DFT results

Calculations on one extra Ba atom in porous carbon-doped silicon oxide (SiCOH) with two methyl groups for each three Si (charge +2, mean over cells) with r2SCAN (remark: the glass is a bond-switching model) yield a Bader charge of Ba (at the start of migration) of 1.72 e, a net spin moment (at the start of migration) of 0.0 μB, a distance from Ba to its nearest atom (at the start of migration) of 2.74 Å and a strain energy of the glass (at the start of migration) of 1.41 eV.